First-principles data

Formula; Case; Theory; Remark; Result
4-layer GaSe with AbbA BccB CbbC BaaB stacking; stacking sequence read from the bottom up, capital letters denote anions; rev-vdW-DF2; not checked against measurements; "electrostatic potential offset of layer 2 relative to layer 1 (averaged over each layer's atoms, layers labelled from the bottom) -13.0 mV; electrostatic potential offset of layer 3 relative to layer 2 (averaged over each layer's atoms, layers labelled from the bottom) 1.5 mV; electrostatic potential offset of layer 4 relative to layer 3 (averaged over each layer's atoms, layers labelled from the bottom) -37.7 mV"
4-layer GaS with AbbA CaaC AbbA BaaB stacking; stacking sequence read from the bottom up, capital letters denote anions; HSE06 on r²SCAN+rVV10 geometries; not checked against measurements; "electrostatic potential offset of layer 2 relative to layer 1 (averaged over each layer's atoms, layers labelled from the bottom) 13.9 mV; electrostatic potential offset of layer 3 relative to layer 2 (averaged over each layer's atoms, layers labelled from the bottom) -6.9 mV; electrostatic potential offset of layer 4 relative to layer 3 (averaged over each layer's atoms, layers labelled from the bottom) -7.1 mV"
a 3-layer stack of α-In2Se3 (fourfold side down) in AbBcA CaAbC BcCaB stacking; sites lettered from the bottom, anions in capitals; rev-vdW-DF2; "not checked against measurements; rough, as the gap is nearly or fully closed"; "electrostatic potential offset of layer 2 relative to layer 1 (averaged over each layer's atoms, layers labelled from the bottom) -643.1 mV; electrostatic potential offset of layer 3 relative to layer 2 (averaged over each layer's atoms, layers labelled from the bottom) -595.0 mV"
5-layer stack of InSe in AbbA BccB AbbA CaaC AbbA stacking; stacking sequence read from the bottom up, capital letters denote anions; optB86b-vdW; not checked against measurements; "electrostatic potential offset of layer 2 relative to layer 1 (averaged over each layer's atoms, layers labelled from the bottom) 9.2 mV; electrostatic potential offset of layer 3 relative to layer 2 (averaged over each layer's atoms, layers labelled from the bottom) 11.9 mV; electrostatic potential offset of layer 4 relative to layer 3 (averaged over each layer's atoms, layers labelled from the bottom) 7.8 mV; electrostatic potential offset of layer 5 relative to layer 4 (averaged over each layer's atoms, layers labelled from the bottom) -31.0 mV"
a 3-layer stack of α-In2Se3-type Ga2Se3 (fourfold side down) in AbBcA BaAcB AbBcA stacking; sites lettered from the bottom, anions in capitals; optB86b-vdW; "not checked against measurements; rough, as the gap is nearly or fully closed"; "electrostatic potential offset of layer 2 relative to layer 1 (averaged over each layer's atoms, layers labelled from the bottom) -566.1 mV; electrostatic potential offset of layer 3 relative to layer 2 (averaged over each layer's atoms, layers labelled from the bottom) -508.8 mV"
6-layer WSe2 in AbA BcB AbA CaC BcB CaC stacking; stacking sequence read from the bottom up, capital letters denote anions; r²SCAN+rVV10; not checked against measurements; "electrostatic potential offset of layer 2 relative to layer 1 (averaged over each layer's atoms, layers labelled from the bottom) -39.0 mV; Δne transferred upwards from layer 1 to layer 2 1.37 ×10¹² cm⁻²; electrostatic potential offset of layer 3 relative to layer 2 (averaged over each layer's atoms, layers labelled from the bottom) 48.2 mV; Δne transferred upwards from layer 2 to layer 3 -1.48 ×10¹² cm⁻²; electrostatic potential offset of layer 4 relative to layer 3 (averaged over each layer's atoms, layers labelled from the bottom) 49.3 mV; Δne transferred upwards from layer 3 to layer 4 -1.46 ×10¹² cm⁻²"